DFT results

At the r2SCAN level, Ga2Cu2TeSe3 [C2] shows a magnetic moment per atom of 0.0 μB per atom.
According to r2SCAN, GaFe15Ge4 [P4/mmm] has a magnetic moment per atom of 1.9 μB per atom.
According to rev-vdW-DF2, TaSb7F40 [P-1] has a magnetic moment per atom of 0.0 μB per atom.
At the r2SCAN+rVV10 level, In3AuP2Te2 [P-4m2] shows a magnetic moment per atom of 0.0 μB per atom.
At the r2SCAN level, Pd5Fe3 [Cmmm] shows a magnetic moment per atom of 1.4 μB per atom.
According to r2SCANh, GaB15As8P8 [C2] has a magnetic moment per atom of 0.0 μB per atom.
At the HSE06 level, V4Mn3GdO12 [Im-3] shows a magnetic moment per atom of 1.4 μB per atom.
According to r2SCAN+rVV10, V4Zn5 [I4/mmm] (remark: the magnetic order is undecided) has a magnetic moment per atom of 0.0 μB per atom.
At the r2SCAN level, Ni3Ga [Pm-3m] shows a magnetic moment per atom of 0.2 μB per atom. When Ni3Ga (Pm-3m) is measured, the saturation moment per atom is 0.029 μB (doped with 0.1 at.% Fe; printed per Fe atom, magnetization).
According to HSE06, Rb2Ge2O5 [C2/c] has a magnetic moment per atom of 0.0 μB per atom.
According to r2SCAN, CuPtLa2 [Pmc21] has a magnetic moment per atom of 0.0 μB per atom.
According to HSE06, Ga5Bi3O12 [Ia-3d] has a magnetic moment per atom of 0.0 μB per atom.
At the r2SCAN+U level, FeCo15Ba16O48 [P1] (remark: the magnetic order is undecided) shows a magnetic moment per atom of 0.0 μB per atom.
According to r2SCAN, TiNb4C4 [Cm] has a magnetic moment per atom of 0.0 μB per atom.
At the r2SCAN level, CrYO4F [P21/c] shows a magnetic moment per atom of 0.0 μB per atom.
At the r2SCAN+rVV10 level, In32SiP31 [P-43m] shows a magnetic moment per atom of 0.0 μB per atom.
At the r2SCAN+rVV10 level, V2KTe3 [P21/m] shows a magnetic moment per atom of 0.0 μB per atom.
At the r2SCAN level, ordered Ga0.75Al0.25Sb [P-43m] shows a magnetic moment per atom of 0.0 μB per atom.
According to r2SCAN, Ag2Pt3 [R-3m] has a magnetic moment per atom of 0.0 μB per atom.
At the r2SCAN level, Sc3SiN2 [P63/mmc] shows a magnetic moment per atom of 0.0 μB per atom.
At the r2SCAN level, half-Heusler ScNiBi [F-43m] shows a magnetic moment per atom of 0.0 μB per atom.
According to r2SCAN0, Ca23ZnZr4O32 [Amm2] has a magnetic moment per atom of 0.0 μB per atom.
According to r2SCAN, Al23BiCa16O52 [I-4] has a magnetic moment per atom of 0.0 μB per atom.
According to r2SCAN+rVV10, Ge2Te2Se [Cmc21] has a magnetic moment per atom of 0.0 μB per atom.